According to r2SCAN + spin-orbit coupling, electrons in SrY2Si3O10 (P-1) has a Seebeck coefficient S at T = 300 K and doping concentration 1e+21 cm⁻³ of 8 μV K⁻¹.